{"formula": "MgZr₆Bi₂", "sg": "P31m", "case": "neutral Mg self-interstitial, 27-atom cell", "xc": "HSE06", "N(E) within ~0.4 eV of EF [states/eV per atom]": 0.539}
{"formula": "MoPtPdNi", "sg": "P4mm", "case": "neutral Pt-on-Ni antisite, 32-atom cell", "xc": "HSE03", "N(E) within ~0.4 eV of EF [states/eV per atom]": 0.607}
{"formula": "Ni₄ZnAl₃", "sg": "P4/mmm", "xc": "r²SCAN", "N(E) within ~0.4 eV of EF [states/eV per atom]": 0.464}
{"formula": "HfRh6Sb", "sg": "P4/mmm", "case": "Cu substituting for Rh (site 2 of 2), 1 in 24", "xc": "r²SCAN", "N(E) within ~0.4 eV of EF [states/eV per atom]": 0.701}
{"formula": "Ag₇Cu", "sg": "Fm3̄m", "case": "Co at the Cu position, 1 in 4", "xc": "r²SCAN", "N(E) within ~0.4 eV of EF [states/eV per atom]": 0.273, "spin polarization near EF [%]": -4.70, "M_tot per cell [μ_B]": 2.046, "largest on-site spin moment [μ_B]": 2.063}
{"formula": "Fe₁₃Si₃", "sg": "Pm3̄m", "case": "neutral Fe vacancy (site 4 of 4), 32-atom cell", "xc": "r²SCAN", "N(E) within ~0.4 eV of EF [states/eV per atom]": 0.660, "spin polarization near EF [%]": -41.85, "M_tot per cell [μ_B]": 60.83, "largest on-site spin moment [μ_B]": 2.946}
{"formula": "SrZnSb₂", "sg": "P4/nmm", "case": "Y at the Sr position, 1 in 8", "xc": "optB88-vdW", "remark": "doubtful", "N(E) within ~0.4 eV of EF [states/eV per atom]": 0.183}
{"formula": "W", "case": "substitutional Al, 1 in 32", "xc": "HSE06", "N(E) within ~0.4 eV of EF [states/eV per atom]": 0.302}
{"formula": "Ba₂ScZrO₆", "sg": "Fm3̄m", "case": "S at the O position, 1 in 18", "xc": "TM", "N(E) within ~0.4 eV of EF [states/eV per atom]": 0.646}
{"formula": "Pt₆NiZn₂", "sg": "Fmmm", "case": "neutral Pt vacancy (next to 1 Ni, 8 Pt and 3 Zn), 27-atom cell", "xc": "GGA-PBEsol", "N(E) within ~0.4 eV of EF [states/eV per atom]": 0.938}
{"formula": "FePtNi2", "sg": "I4/mmm", "case": "neutral Ni-on-Fe antisite (site 2 of 2), 48-atom cell", "xc": "GGA-PBEsol", "N(E) within ~0.4 eV of EF [states/eV per atom]": 0.974, "spin polarization near EF [%]": -46.82, "M_tot per cell [μ_B]": 53.6, "largest on-site spin moment [μ_B]": 3.026}
{"formula": "Ba₄N₂F", "sg": "R3̄m", "xc": "GGA-PBEsol", "N(E) within ~0.4 eV of EF [states/eV per atom]": 0.287}